Relaxed structures from a DFT study of Mg on Ga's site in Ga3AlP4 (P-43m)

They can include metastable forms and reference structures, such as a clean host or a free molecule. Learned potentials proposed many of the starting structures, and made any amorphous part.

A periodic cell (Al6Ga17MgP24, charge -1), relaxed in r2SCAN with forces of up to 0.14 eV/Å left:
48
Lattice="-5.4595 -5.4595 5.4595 -5.4595 5.4595 5.4595 -5.4595 0 -10.9189" pbc="T T T"
P -6.82 -1.36 -9.553
Ga -8.198 -0.022 -8.159
P -9.565 -1.385 -6.803
P -6.865 1.299 -6.774
Ga -8.179 -2.761 -5.454
Ga -8.196 2.697 -5.463
Al -5.483 -0.021 -5.444
P -9.509 -4.158 -4.142
P -6.828 -1.384 -4.068
P -9.562 1.361 -4.085
P -4.085 1.354 -4.105
Mg -10.917 -2.724 -2.729
Ga -5.468 -2.727 -2.699
Ga -8.179 0.012 -2.709
Ga -2.728 -0.001 -2.73
Ga -10.917 2.726 -2.73
P -6.838 -4.103 -1.358
P -4.093 -1.359 -1.352
P -12.272 1.361 -1.375
P -6.799 1.386 -1.368
P -9.554 4.1 -1.366
P -9.501 -1.305 -1.307
Ga -8.181 -2.704 0.01
Al -16.349 -0.02 -0.014
Al -10.896 0.014 0.009
Al -5.457 0.008 0.008
Ga -8.193 2.731 -0.007
P -12.269 -1.384 1.344
P -6.812 -1.358 1.386
P -9.56 1.392 1.386
P -4.076 1.357 1.359
P -6.823 4.101 1.352
Ga -10.904 -2.727 2.707
Ga -13.635 -0.021 2.7
Ga -8.187 0.017 2.73
Ga -5.447 2.733 2.699
Ga -5.47 -2.728 2.753
P -6.83 -4.107 4.105
P -9.562 -1.357 4.074
P -6.815 1.393 4.073
P -4.086 4.076 4.069
Ga -8.193 -2.705 5.449
Al -5.479 0.015 5.45
Al -10.918 0.008 5.453
Ga -8.182 2.732 5.467
P -6.872 -1.306 6.766
P -9.574 1.386 6.827
Ga -8.195 0.011 8.167

A periodic cell (Al6Ga17MgP24, charge +1), relaxed in r2SCAN with forces of up to 0.14 eV/Å left:
48
Lattice="-5.4595 -5.4595 5.4595 -5.4595 5.4595 5.4595 -5.4595 0 -10.9189" pbc="T T T"
P -9.571 4.083 -6.78
P -7.02 1.224 -6.658
Al -10.796 -0.051 -5.553
Ga -8.26 -2.616 -5.495
Al -5.553 -0.025 -5.391
Ga -8.276 2.687 -5.369
P -11.79 -1.866 -4.408
P -10.107 -3.558 -4.341
P -4.144 1.369 -4.119
P -6.861 -1.407 -4.022
P -9.615 1.331 -4.03
Ga -2.799 -0.064 -2.834
Ga -5.465 -2.725 -2.674
Ga -8.173 0.029 -2.696
Ga -10.97 2.735 -2.737
Ga -13.752 0.116 -2.534
Mg -10.994 -2.658 -2.183
P -4.093 -1.365 -1.354
P -6.802 1.393 -1.373
P -6.813 -4.072 -1.287
P -12.28 1.402 -1.285
P -9.637 4.077 -1.316
P -9.42 -1.196 -1.165
Al -5.441 0.024 -0.006
Ga -8.187 2.698 0.003
Ga -8.176 -2.696 0.085
Al -10.883 0.069 0.096
P -4.066 1.412 1.312
P -6.82 4.064 1.335
P -6.764 -1.358 1.379
P -12.312 -1.348 1.363
P -9.541 1.411 1.446
Ga -2.712 0.037 2.625
Ga -5.431 -2.76 2.701
Ga -8.138 0.011 2.728
Ga -5.448 2.721 2.707
Ga -10.899 -2.71 2.752
Ga -13.495 -0.183 2.998
P -6.883 -4.171 3.895
P -4.032 -1.339 3.921
P -9.5 -1.352 4.075
P -6.771 1.344 4.102
Ga -8.142 -2.82 5.316
Al -5.562 -5.387 5.368
Ga -8.136 2.736 5.423
Al -10.882 -0.048 5.468
P -9.48 1.329 6.781
P -6.798 4.115 6.781

A periodic cell (Al6Ga17MgP24, charge +2, atomic moments summing to 0.5 μB), relaxed in r2SCAN with forces of up to 0.11 eV/Å left:
48
Lattice="-5.4595 -5.4595 5.4595 -5.4595 5.4595 5.4595 -5.4595 0 -10.9189" pbc="T T T"
P -9.579 4.092 -6.768
P -7.035 1.2 -6.64
Ga -8.266 -2.618 -5.488
Al -10.819 -0.035 -5.549
Al -5.535 -0.042 -5.391
Ga -8.279 2.7 -5.364
P -11.831 -1.823 -4.382
P -10.153 -3.507 -4.337
P -4.134 1.356 -4.119
P -6.856 -1.418 -4.028
P -9.613 1.323 -4.026
Ga -2.787 -0.076 -2.825
Ga -5.449 -2.737 -2.687
Ga -8.144 0.034 -2.71
Ga -10.972 2.734 -2.742
Ga -13.751 0.102 -2.543
Mg -11.013 -2.636 -2.151
P -4.093 -1.373 -1.363
P -6.791 1.401 -1.372
P -6.798 -4.08 -1.303
P -12.291 1.404 -1.295
P -9.63 4.071 -1.327
P -9.377 -1.168 -1.138
Al -5.431 0.024 -0.018
Ga -8.18 2.701 0
Ga -8.164 -2.744 0.074
Al -10.914 0.081 0.096
P -4.069 1.419 1.315
P -6.813 4.067 1.334
P -12.302 -1.365 1.362
P -6.768 -1.346 1.364
P -9.525 1.399 1.426
Ga -2.716 0.039 2.616
Ga -5.429 -2.771 2.685
Ga -10.882 -2.719 2.744
Ga -8.139 0.007 2.729
Ga -5.451 2.724 2.71
Ga -13.462 -0.218 3.011
P -6.886 -4.157 3.901
P -4.055 -1.336 3.931
P -9.505 -1.351 4.068
P -6.776 1.353 4.096
Ga -8.152 -2.805 5.314
Al -5.572 -5.382 5.384
Ga -8.143 2.733 5.418
Al -10.873 -0.051 5.468
P -9.476 1.328 6.78
P -6.81 4.109 6.784

A periodic cell (Al12Ga35MgP48, charge -1), relaxed in r2SCAN:
96
Lattice="5.4595 10.9189 5.4595 5.4595 5.4595 -10.9189 -5.4595 10.9189 -5.4595" pbc="T T T"
Ga 2.729 10.917 -13.645
Ga 0 13.653 -13.648
Ga 2.738 21.843 -13.628
P 1.365 15.021 -12.287
P 4.09 17.738 -12.283
Ga 2.726 8.206 -10.922
Al 5.434 10.914 -10.925
Ga 2.723 13.646 -10.925
Al -0.029 16.36 -10.911
Ga 2.734 19.129 -10.916
P 4.041 9.604 -9.606
P 1.351 12.293 -9.563
P 4.092 15.011 -9.555
P 1.36 17.74 -9.568
P 6.817 17.734 -9.555
P -1.371 14.995 -9.534
P 4.106 20.472 -9.543
Ga 2.718 5.445 -8.16
Ga 0.011 8.18 -8.189
Mg 5.461 8.173 -8.188
Ga -2.721 10.917 -8.19
Ga 2.723 10.921 -8.213
Ga 0.001 13.639 -8.195
Ga 5.458 13.637 -8.191
Ga 2.723 16.38 -8.196
Ga 5.46 19.107 -8.189
Ga 2.73 21.838 -8.189
P 4.036 6.757 -6.762
P 1.374 9.548 -6.825
P 6.879 9.612 -6.772
P -1.337 12.274 -6.837
P 4.097 12.272 -6.823
P 1.365 15.007 -6.832
P 6.824 15.01 -6.828
P 4.101 17.733 -6.827
P 9.557 17.735 -6.814
P 1.363 20.467 -6.827
P 6.812 20.469 -6.838
P 4.098 23.2 -6.822
Ga 2.72 8.155 -5.45
Al -5.43 10.899 -5.47
Al 0.006 10.902 -5.465
Al 5.485 10.919 -5.451
Ga -2.717 13.614 -5.469
Ga 2.732 13.639 -5.465
Ga 8.197 13.649 -5.454
Al -0.003 16.361 -5.463
Al 5.465 16.371 -5.454
Ga 2.734 19.099 -5.465
Al 5.461 21.83 -5.461
Ga 2.728 24.562 -5.456
Al -0.002 5.453 -5.449
P -4.037 12.218 -4.162
P 1.347 6.817 -4.075
P -1.346 9.536 -4.098
P 4.092 9.55 -4.103
P 1.363 12.279 -4.099
P 6.82 12.299 -4.081
P -1.371 15.01 -4.098
P 4.092 15.007 -4.094
P 9.553 15.021 -4.093
P 1.362 17.733 -4.11
P 6.829 17.735 -4.099
P 4.096 20.464 -4.097
Ga -2.72 10.908 -2.757
Ga -0.001 2.722 -2.719
Ga 2.722 5.449 -2.724
Ga -0.005 8.18 -2.728
Ga 5.457 8.182 -2.739
Ga 2.729 10.908 -2.734
Ga -0.009 13.641 -2.733
Ga 5.452 13.642 -2.717
Ga 2.729 16.376 -2.733
Ga 0.011 19.101 -2.74
P 1.365 4.087 -1.357
P -1.366 6.834 -1.372
P 4.097 6.818 -1.364
P 1.361 9.549 -1.367
P 4.087 12.274 -1.362
P 1.363 15.009 -1.37
P 6.8 14.996 -1.355
P 4.098 17.735 -1.365
P -1.345 17.756 -1.366
P 1.373 20.454 -1.391
Ga 2.724 8.179 0.001
Al -0.007 10.913 -0.006
Al 5.459 10.91 -0.001
Ga 2.723 13.64 0.002
Al 0.001 16.373 0
Ga 2.733 19.104 -0.001
P 1.361 6.814 1.36
P 4.094 9.549 1.361
P 6.819 12.277 1.364
P 4.089 15.005 1.367
P 1.362 17.741 1.362
Ga 2.736 10.918 2.734

A periodic cell (Al6Ga17MgP24, charge -1), relaxed in HSE06 with forces of up to 0.11 eV/Å left:
48
Lattice="-5.4595 -5.4595 5.4595 -5.4595 5.4595 5.4595 -5.4595 0 -10.9189" pbc="T T T"
P -6.82 -1.36 -9.553
Ga -8.198 -0.022 -8.159
P -9.565 -1.385 -6.803
P -6.865 1.299 -6.774
Ga -8.179 -2.761 -5.454
Ga -8.196 2.697 -5.463
Al -5.483 -0.021 -5.444
P -9.509 -4.158 -4.142
P -6.828 -1.384 -4.068
P -9.562 1.361 -4.085
P -4.085 1.354 -4.105
Mg -10.917 -2.724 -2.729
Ga -5.468 -2.727 -2.699
Ga -8.179 0.012 -2.709
Ga -2.728 -0.001 -2.73
Ga -10.917 2.726 -2.73
P -6.838 -4.103 -1.358
P -4.093 -1.359 -1.352
P -12.272 1.361 -1.375
P -6.799 1.386 -1.368
P -9.554 4.1 -1.366
P -9.501 -1.305 -1.307
Ga -8.181 -2.704 0.01
Al -16.349 -0.02 -0.014
Al -10.896 0.014 0.009
Al -5.457 0.008 0.008
Ga -8.193 2.731 -0.007
P -12.269 -1.384 1.344
P -6.812 -1.358 1.386
P -9.56 1.392 1.386
P -4.076 1.357 1.359
P -6.823 4.101 1.352
Ga -10.904 -2.727 2.707
Ga -13.635 -0.021 2.7
Ga -8.187 0.017 2.73
Ga -5.447 2.733 2.699
Ga -5.47 -2.728 2.753
P -6.83 -4.107 4.105
P -9.562 -1.357 4.074
P -6.815 1.393 4.073
P -4.086 4.076 4.069
Ga -8.193 -2.705 5.449
Al -5.479 0.015 5.45
Al -10.918 0.008 5.453
Ga -8.182 2.732 5.467
P -6.872 -1.306 6.766
P -9.574 1.386 6.827
Ga -8.195 0.011 8.167

A periodic cell (Al6Ga17MgP24, net moment 1 μB), relaxed in HSE06 with forces of up to 0.11 eV/Å left:
48
Lattice="-5.4595 -5.4595 5.4595 -5.4595 5.4595 5.4595 -5.4595 0 -10.9189" pbc="T T T"
Ga -8.184 -0.029 -8.164
P -6.864 1.298 -6.772
Ga -8.18 -2.766 -5.47
Al -5.471 -0.025 -5.454
Ga -8.183 2.693 -5.46
Al -10.89 5.437 -5.47
P -9.496 -4.157 -4.147
P -6.82 -1.393 -4.092
P -4.087 1.343 -4.099
P -9.557 1.367 -4.089
P -12.274 4.095 -4.1
Ga -8.157 0.014 -2.75
Mg -10.911 -2.735 -2.73
Ga -5.462 -2.734 -2.712
Ga -2.721 -0.015 -2.732
Ga -10.911 2.727 -2.735
P -4.093 -1.368 -1.364
P -12.267 1.367 -1.383
P -6.799 1.377 -1.364
P -9.547 4.094 -1.369
P -9.462 -1.253 -1.279
Ga -8.18 -2.753 0
Al -10.921 0.025 0.02
Al -5.448 -0.003 -0.002
Ga -8.185 2.731 -0.012
P -12.259 -1.392 1.355
P -6.817 -1.358 1.367
P -4.078 1.347 1.36
P -9.546 1.385 1.377
P -6.809 4.093 1.357
Ga -10.892 -2.738 2.716
Ga -5.47 -2.74 2.737
Ga -13.636 -0.03 2.696
Ga -8.179 0.011 2.727
Ga -5.437 2.725 2.7
P -6.817 -4.115 4.095
P -9.547 -1.359 4.082
P -4.106 -1.389 4.097
P -12.278 1.347 4.089
P -6.81 1.388 4.074
P -4.083 4.071 4.083
Al -5.449 0.022 5.434
Ga -8.177 -2.741 5.453
Al -10.914 -0.005 5.453
Ga -8.176 2.729 5.463
P -6.886 -1.261 6.745
P -9.568 1.38 6.815
Ga -8.205 0.014 8.191

A periodic cell (Al6Ga17MgP24, charge +1), relaxed in HSE06 with forces of up to 0.14 eV/Å left:
48
Lattice="-5.4595 -5.4595 5.4595 -5.4595 5.4595 5.4595 -5.4595 0 -10.9189" pbc="T T T"
P -9.571 4.072 -6.772
P -7.017 1.224 -6.664
Al -10.805 -0.057 -5.557
Ga -8.271 -2.614 -5.501
Al -5.559 -0.025 -5.388
Ga -8.272 2.678 -5.361
P -11.787 -1.865 -4.403
P -10.121 -3.545 -4.347
P -4.144 1.363 -4.126
P -6.864 -1.418 -4.029
P -9.626 1.32 -4.034
Ga -2.806 -0.072 -2.836
Ga -5.465 -2.727 -2.677
Ga -8.167 0.03 -2.704
Ga -10.968 2.732 -2.741
Ga -13.771 0.133 -2.511
Mg -10.986 -2.665 -2.188
P -6.792 1.393 -1.377
P -6.815 -4.065 -1.278
P -4.093 -1.372 -1.345
P -12.275 1.403 -1.276
P -9.642 4.08 -1.316
P -9.424 -1.188 -1.174
Al -5.44 0.024 -0.005
Ga -8.19 2.69 -0.004
Ga -8.182 -2.686 0.089
Al -10.881 0.068 0.103
P -4.067 1.424 1.298
P -6.827 4.059 1.328
P -6.756 -1.36 1.382
P -12.312 -1.347 1.364
P -9.536 1.408 1.448
Ga -2.713 0.045 2.613
Ga -5.432 -2.763 2.709
Ga -10.89 -2.71 2.744
Ga -8.135 0.003 2.731
Ga -5.449 2.723 2.701
Ga -13.478 -0.194 3.012
P -6.888 -4.182 3.895
P -4.032 -1.328 3.914
P -9.506 -1.348 4.084
P -6.771 1.347 4.102
Ga -8.133 -2.811 5.313
Al -5.552 -5.38 5.366
Ga -8.129 2.738 5.433
Al -10.885 -0.045 5.475
P -9.482 1.329 6.785
P -6.785 4.125 6.778

A periodic cell (Al6Ga17MgP24, charge +2, net moment 1 μB), relaxed in HSE06 with forces of up to 0.13 eV/Å left:
48
Lattice="-5.4595 -5.4595 5.4595 -5.4595 5.4595 5.4595 -5.4595 0 -10.9189" pbc="T T T"
P -9.581 4.08 -6.764
P -7.032 1.197 -6.643
Ga -8.269 -2.618 -5.491
Al -5.534 -0.039 -5.386
Ga -8.277 2.693 -5.357
P -11.83 -1.816 -4.377
P -10.165 -3.492 -4.349
P -4.135 1.352 -4.112
P -6.862 -1.418 -4.035
P -9.623 1.313 -4.034
Ga -2.789 -0.081 -2.822
Ga -5.45 -2.729 -2.689
Ga -8.143 0.042 -2.717
Ga -10.967 2.729 -2.744
Ga -13.769 0.118 -2.521
Mg -11.016 -2.636 -2.156
P -6.779 1.4 -1.378
P -6.797 -4.075 -1.3
P -4.091 -1.375 -1.35
P -12.284 1.403 -1.287
P -9.637 4.07 -1.322
P -9.374 -1.168 -1.146
Al -5.434 0.022 -0.015
Ga -8.182 2.69 -0.007
Ga -8.17 -2.747 0.08
Al -10.907 0.08 0.099
P -4.071 1.424 1.303
P -6.823 4.062 1.327
P -12.3 -1.36 1.357
P -6.763 -1.355 1.364
P -9.526 1.4 1.431
Ga -2.715 0.044 2.606
Ga -5.429 -2.78 2.687
Ga -10.877 -2.709 2.74
Ga -8.135 0.002 2.725
Ga -5.454 2.726 2.702
Ga -13.45 -0.231 3.024
P -6.889 -4.161 3.907
P -4.057 -1.333 3.928
P -9.505 -1.342 4.074
P -6.777 1.354 4.093
Ga -8.148 -2.795 5.316
Al -5.562 -5.379 5.381
Al -5.368 -0.039 5.364
Ga -8.134 2.734 5.426
Al -10.88 -0.051 5.473
P -9.476 1.323 6.777
P -6.795 4.117 6.784

A periodic cell (Al6Ga17MgP24, charge -1), relaxed in DD-RSH-CAM:
48
Lattice="-5.4595 -5.4595 5.4595 -5.4595 5.4595 5.4595 -5.4595 0 -10.9189" pbc="T T T"
P -6.814 -1.355 -9.559
Ga -8.198 -0.023 -8.159
P -9.571 -1.379 -6.797
P -6.86 1.293 -6.769
Ga -8.179 -2.762 -5.455
Ga -8.196 2.697 -5.464
Al -5.484 -0.02 -5.443
P -9.515 -4.164 -4.147
P -6.822 -1.378 -4.074
P -4.09 1.349 -4.11
P -9.568 1.356 -4.09
Mg -10.917 -2.724 -2.729
Ga -5.468 -2.727 -2.699
Ga -8.179 0.011 -2.709
Ga -2.728 -0.002 -2.73
Ga -10.917 2.726 -2.73
P -12.266 1.356 -1.37
P -6.793 1.381 -1.363
P -9.56 4.105 -1.359
P -4.099 -1.353 -1.345
P -9.507 -1.299 -1.301
Ga -8.181 -2.705 0.01
Al -16.35 -0.019 -0.014
Al -10.896 0.015 0.009
Al -5.457 0.009 0.008
Ga -8.193 2.731 -0.008
P -12.263 -1.379 1.338
P -6.817 4.106 1.346
P -6.806 -1.353 1.38
P -9.565 1.387 1.381
P -4.082 1.351 1.354
Ga -10.904 -2.727 2.707
Ga -13.635 -0.022 2.7
Ga -8.187 0.016 2.73
Ga -5.447 2.733 2.698
Ga -5.469 -2.728 2.753
P -6.824 -4.112 4.11
P -9.568 -1.351 4.081
P -12.291 1.351 4.107
P -6.809 1.387 4.078
P -4.093 4.082 4.076
Ga -8.193 -2.706 5.448
Al -10.918 0.009 5.454
Al -5.479 0.016 5.45
Ga -8.182 2.732 5.466
P -6.867 -1.301 6.76
P -9.579 1.381 6.822
Ga -8.195 0.01 8.167

A periodic cell (Al6Ga17MgP24, net moment 1 μB), relaxed in DD-RSH-CAM:
48
Lattice="-5.4595 -5.4595 5.4595 -5.4595 5.4595 5.4595 -5.4595 0 -10.9189" pbc="T T T"
Ga -8.18 -0.026 -8.162
P -6.85 1.302 -6.775
Ga -8.184 -2.766 -5.467
Al -5.471 -0.025 -5.455
Ga -8.18 2.693 -5.462
Al -10.89 5.437 -5.469
P -9.51 -4.152 -4.144
P -6.817 -1.391 -4.095
P -4.09 1.339 -4.102
P -9.559 1.366 -4.093
P -12.272 4.099 -4.101
Ga -8.16 0.012 -2.751
Mg -10.911 -2.732 -2.73
Ga -5.462 -2.735 -2.711
Ga -2.722 -0.016 -2.732
Ga -10.911 2.727 -2.735
P -4.096 -1.365 -1.36
P -12.265 1.366 -1.378
P -6.798 1.373 -1.362
P -9.55 4.098 -1.367
P -9.475 -1.254 -1.282
Ga -8.185 -2.754 -0.003
Al -10.922 0.026 0.021
Al -5.448 -0.003 -0.001
Ga -8.186 2.73 -0.013
P -12.257 -1.388 1.354
P -6.816 -1.357 1.361
P -4.079 1.343 1.358
P -9.55 1.382 1.374
P -6.807 4.095 1.354
Ga -10.891 -2.739 2.717
Ga -5.471 -2.741 2.736
Ga -13.64 -0.027 2.694
Ga -8.179 0.011 2.727
Ga -5.437 2.725 2.699
P -6.813 -4.119 4.097
P -9.548 -1.357 4.087
P -4.108 -1.386 4.099
P -12.278 1.343 4.091
P -6.807 1.385 4.077
P -4.085 4.072 4.086
Al -5.447 0.023 5.433
Ga -8.173 -2.742 5.455
Al -10.913 -0.005 5.453
Ga -8.176 2.729 5.463
P -6.875 -1.262 6.747
P -9.569 1.375 6.813
Ga -8.202 0.011 8.192

A periodic cell (Al6Ga17MgP24, charge +1), relaxed in DD-RSH-CAM:
48
Lattice="-5.4595 -5.4595 5.4595 -5.4595 5.4595 5.4595 -5.4595 0 -10.9189" pbc="T T T"
P -9.572 4.077 -6.767
P -7.012 1.225 -6.665
Al -10.802 -0.062 -5.556
Ga -8.271 -2.624 -5.497
Al -5.56 -0.025 -5.388
Ga -8.272 2.679 -5.36
P -11.78 -1.863 -4.393
P -10.124 -3.549 -4.331
P -4.15 1.362 -4.128
P -6.861 -1.42 -4.032
P -9.631 1.316 -4.037
Ga -2.808 -0.072 -2.838
Ga -5.464 -2.728 -2.674
Ga -8.169 0.027 -2.707
Ga -10.972 2.731 -2.742
Ga -13.749 0.108 -2.526
Mg -10.987 -2.665 -2.181
P -6.79 1.39 -1.378
P -6.814 -4.067 -1.274
P -4.095 -1.369 -1.339
P -12.274 1.394 -1.277
P -9.649 4.088 -1.32
P -9.433 -1.187 -1.176
Al -5.441 0.026 -0.005
Ga -8.193 2.693 -0.011
Ga -8.186 -2.686 0.088
Al -10.881 0.07 0.104
P -4.072 1.426 1.296
P -6.825 4.06 1.325
P -6.75 -1.36 1.379
P -12.316 -1.337 1.361
P -9.537 1.409 1.446
Ga -2.71 0.049 2.61
Ga -5.426 -2.768 2.707
Ga -10.893 -2.703 2.741
Ga -8.133 0.003 2.729
Ga -5.45 2.725 2.705
Ga -13.494 -0.175 3
P -6.887 -4.183 3.897
P -4.028 -1.329 3.915
P -9.509 -1.343 4.087
P -6.766 1.34 4.109
Ga -8.131 -2.805 5.317
Al -5.549 -5.375 5.367
Ga -8.128 2.737 5.435
Al -10.887 -0.044 5.476
P -9.475 1.317 6.783
P -6.78 4.13 6.773

A periodic cell (Al6Ga17MgP24, charge +2, net moment 1 μB), relaxed in DD-RSH-CAM:
48
Lattice="-5.4595 -5.4595 5.4595 -5.4595 5.4595 5.4595 -5.4595 0 -10.9189" pbc="T T T"
P -9.582 4.086 -6.759
P -7.027 1.197 -6.642
Ga -8.27 -2.63 -5.487
Al -5.535 -0.04 -5.386
Ga -8.278 2.694 -5.356
P -11.822 -1.816 -4.365
P -10.168 -3.5 -4.332
P -4.142 1.35 -4.115
P -6.86 -1.42 -4.039
P -9.627 1.307 -4.037
Ga -2.791 -0.082 -2.823
Ga -5.449 -2.729 -2.687
Ga -8.143 0.039 -2.72
Ga -10.97 2.727 -2.746
Ga -13.748 0.094 -2.536
Mg -11.015 -2.636 -2.148
P -6.778 1.398 -1.378
P -6.795 -4.076 -1.297
P -4.094 -1.372 -1.344
P -12.283 1.394 -1.289
P -9.644 4.078 -1.327
P -9.383 -1.164 -1.145
Al -5.435 0.025 -0.015
Ga -8.185 2.694 -0.014
Ga -8.174 -2.747 0.079
Al -10.908 0.083 0.101
P -4.076 1.427 1.302
P -6.821 4.063 1.324
P -6.759 -1.354 1.36
P -12.304 -1.35 1.353
P -9.526 1.401 1.428
Ga -2.714 0.046 2.603
Ga -5.424 -2.785 2.683
Ga -10.88 -2.703 2.737
Ga -8.133 0.002 2.724
Ga -5.455 2.729 2.706
Ga -13.465 -0.213 3.012
P -6.888 -4.161 3.909
P -4.055 -1.334 3.931
P -9.508 -1.337 4.077
P -6.772 1.348 4.099
Ga -8.146 -2.79 5.321
Al -5.561 -5.375 5.383
Al -5.366 -0.044 5.366
Ga -8.133 2.734 5.428
Al -10.881 -0.05 5.473
P -9.469 1.311 6.775
P -6.79 4.122 6.78
